First-principles data

CrAlO2Cl2 (space group Pmm2), Co substituting for Cr, 1 in 4 by rev-vdW-DF2 => substitution energy 2.38 eV
Ti5NiBSi2 (space group Amm2, No. 38) by MACE-MPA-0 (machine-learned potential) => S-wave velocity of the polycrystalline material 4.268 km/s, ΘD (elastic) 587.8 K
SnSiGe2 (space group P3m1) by GGA-PBEsol => mass density 4.895 g/cm3, average nearest-neighbour interatomic distance 2.469 Å, length of lattice vector a 4.101 Å, unit-cell parameter c 6.802 Å, mean Si–neighbor distance (4 nearest neighbors) 2.462 Å, mean Ge–neighbor distance (4 nearest neighbors) 2.527 Å
AuBe5-type ZrCu5, scandium atom occupying a zirconium lattice site (ScZr), substituted fraction x = 1/4 by GGA-PBEsol => length of lattice vector a 6.793 Å, ⟨d⟩ from the doped site to its 16 NNs 2.851 Å, relative change in mean atomic volume -0.117 %
ordered Si0.5Ge0.25Sn0.25(11-20) surface (space group P3m1, No. 156), 6.1 Å layer with hydrogen surface passivation by GGA-PBE => film thickness t between the outermost non-hydrogen atom centers 4.334 Å, smallest separation between two non-hydrogen atoms 2.371 Å
BeFeNiSi(110) surface (space group F-43m, No. 216), 5.7 Å slab by GGA-PBEsol (remark: doubtful) => average DOS within approximately ±0.2 eV of the Fermi level 0.766 states/eV per atom
C54 titanium digermanide(100) surface (space group Fddd, No. 70), 3.7 Å slab by PBE+rVV10L => workfunction 4.06 eV
In2GaAlP4 (space group Cm, No. 8), silicon atom occupying an indium lattice site (SiIn) (site 1 of 2), (001) biaxial strain ε∥ = -2% (ordered-cell indexing), 12.5% Si by GGA-PBEsol => length of lattice vector a 13.00 Å, b 3.918 Å, unit-cell parameter c 7.004 Å, ⟨d⟩ from the doped site to its 4 NNs 2.289 Å, relative change in mean atomic volume -0.706 %